Simulation summary

In$_{4}$NP$_{3}$, (11-20) film, around 10 angstroms thick, outermost phosphorus swapped out for antimony by vdW-DF3-opt1 → ionization potential 5.0 eV
CaCuO$_{6}$RuSr in R3, no. 146 by TM (remark: doubtful: the cell isn't fully relaxed) → net moment 0.4 μB per atom
BFe$_{2}$Mn in I$\bar{4}$, no. 82 by HSE06 hybrid DFT → calculated band gap 0.0 eV
BFe(100) slab in Cmcm, no. 63, t$_{film}$ = 7.1 Å by r2SCAN meta-GGA → calculated band gap 0.0 eV [experiment: bulk BFe (Pnma): band gap = 0 eV (a metal, no gap)]